Computed values

| formula | space group | system | theory | remark | result |
|---|---|---|---|---|---|
| cubic copper(I) iodide | No. 216 | (111)[11̄0] shear loading, all other σij = 0 | DFT-PBEsol | - | true shear stress (at 1.4% shear strain) 0.17 GPa; true shear stress (at 3.5% shear strain) 0.42 GPa; true shear stress (at 7% shear strain) 0.84 GPa; true shear stress (at 10.5% shear strain) 1.23 GPa; true shear stress (at 14% shear strain) 1.59 GPa; true shear stress (at 17.5% shear strain) 1.91 GPa |
| a-InZnO (In:Zn = 1:1) | - | O atom (neighbours Zn at 2.10 Å (which has 4 O), In at 2.19 Å (5 O), Zn at 2.21 Å (5 O), In at 2.30 Å (6 O); 2.35 Å from the defect) at an O vacancy (charge +2; the missing O was bonded to 2 In and 2 Zn; nearest metals Zn at 2.1 Å, In at 2.3 Å, Zn at 2.5 Å, In at 3.0 Å and In at 3.6 Å) | DFT (r2SCAN) | not checked against measurements; a learned potential made the glass; includes a lasting rearrangement of the glass; without the cell's charged background, about 0.2 eV higher per unit of positive charge; with the core hole its sign may differ | initial-state O 1s binding-energy shift (relative to its element's mean in the defect-free film) 0.53 eV; initial-state O 1s binding-energy shift (relative to the same atom without the defect) 0.88 eV |